Computed values

At the DD-PBE0 on HSE06 geometries level, O-site Cl neighboring the H interstitial in monoclinic zirconium dioxide (charge -1, spin 1/2, on the O site with 3 Zr at a mean 2.09 Å, about C1 symmetry, nucleus: Zr with 7 O at 2.05 to 2.34 Å and 1 Cl at 3.28 Å, 4.02 Å from the atom with the most spin) (remark: hardly checked against measurements for such a metal; much of the isotropic part may be the PAW potential's error; the isotropic part is numerically unsure by about 3 MHz; the orbital term is left out, and may be large; the isotropic part lacks core polarization) shows a ⁹¹Zr Fermi contact term A_iso of 4.71 MHz.